With PET-OMAD-S (machine-learned potential), we obtain for monoclinic LaAg5Zn7 [C2, monoclinic] a formation energy from the elements of -0.11 eV atom⁻¹.
With r2SCAN+SOC, we obtain for the (11-20) surface of KIrSe2 [R-3m] (5.8 Å film) (remark: doubtful: it includes the strain energy of another functional's geometry) a surface energy of 0.79 J/m2.
With HSE06 hybrid DFT, we obtain for substitutional arsenic on the tellurium site (next to 3 Hf) in a sheet of ordered Hf0.75Ti0.25Te2 (1 of 24 replaced) a work function Φ of 5.20 eV.
With DFT-LDA, we obtain for RuRhPtAl3 [Amm2] a DOS within ~0.2 eV of EF of 0.223 states/eV per atom.
Calculations on Pb substituting for As in Y5As3 [P-31m] (1 in 18) with vdW-DF3-opt1 (remark: doubtful: it includes the strain energy of another functional's geometry) yield a substitution energy E_sub of 1.84 eV.
Calculations on a neutral Br vacancy (next to 3 V) in V2MnBr6 [C2/m] (27-atom cell, from the pure elements) with SevenNet-0 (machine-learned potential) (remark: not the ground state; doubtful: it includes the strain energy of another functional's geometry) yield a defect formation enthalpy ΔHf of 2.69 eV.
With TM, we obtain for substitutional hafnium on the zirconium site in monoclinic Zr2Ta2WC5 [C2/m, monoclinic] (1 of 6 replaced) (remark: doubtful: it includes the strain energy of another functional's geometry) a substitution energy E_sub of -0.18 eV.
With DFT (PBEsol), we obtain for Li2TaO3 [C2/m] (remark: doubtful: the gap is so narrow that the bands may be inverted) a CBM effective mass of 1.42 m0.